DFT results

## CuHgMn2O6 [P1], temperature: 300
r2SCAN+U results
Γ_4ph/Γ_total of heat-carrying phonons at 300 K (r2SCAN+U, BTE): 15.1 %
Λ50 (r2SCAN+U phonon BTE, 300 K): 22.0 nm

## Li2HgBi (101) [I4/mmm]
r2SCAN+rVV10 results
surface formation energy: 0.58 J/m^2

## Hg2CdTe2S [Cmc21]
r²SCAN results
theoretical Kane parameter Ep for the transition across the lowest direct bandgap: 6.70 eV

## CsAlSiO4 [Pna21]
r²SCAN results
r2SCAN-BTE phonon thermal conductivity at 300 K, maximised over all directions: 2.45 W/m·K

## Ba2GeO4 [Pnma]
r2SCAN0 results
theoretical E_gap: 7.23 eV

## ZnGaAsS [R3m]
Boltzmann equation in r2SCAN+rVV10 results
anisotropy factor κ_lat(max)/κ_lat(min) at T = 300 K from the BTE with the r2SCAN meta-GGA: 1.05
smallest principal value of the lattice thermal conductivity tensor at 300 K from the Boltzmann transport equation with r²SCAN: 21.67 W/m·K
r2SCAN+vdW average phonon linewidth-to-frequency ratio at 300 K: 1.4 %
lattice thermal conductivity (κxx + κyy + κzz)/3 at 300 K (r2SCAN, BTE): 22.41 W/m·K

## CuCdAlTe3 [Cm]
r2SCAN, on the structure from HSEsol results
optical relative permittivity at the r²SCAN level: 8.32

## NaSr7 [Fm-3m]
r²SCAN results
ρ_calc: 2.41 g/cm³
energy above the convex hull of competing phases: 30 meV/atom
N(EF): 0.68 per eV per atom

## TaNb4C4 [I4/m]
r2SCAN+rVV10, with independent particles results
extinction coefficient k of the film at 193 nm: 2.27
film n at 193 nm: 2.23

## Nd2CoS [Cmcm]
r²SCAN results
remark: 4f moments left out
net magnetization: 0.00 Bohr magnetons per atom

## ordered Mg2Ge0.5Si0.5 [R-3m]
r2SCAN, Reuss's bound at 300 K results
BR (300 K, r2SCAN): 54.0 GPa

## Na2AuAs [Cmcm]
r²SCAN results
theoretical E_gap: 0.57 eV